Computed values

crystal & case & theory & remark & quadrupole coupling C_Q of ¹¹⁵In [MHz] \\
\hline
amorphous InGaZnO$_4$ (a-InGaZnO$_4$) & In atom (bonded to 4 O; 2.97 Å from the defect) at an O vacancy holding two H (charge +2; as one H on metal and a hydroxyl; the missing O was bonded to 3 In and 1 Zn; nearest metals Zn at 1.7 Å, In at 2.2 Å, In at 2.3 Å, In at 2.5 Å and Zn at 3.0 Å) & HSE06 on r2SCAN geometries & such values missed their lab check, which had only other elements; a learned potential made the glass & 289 \\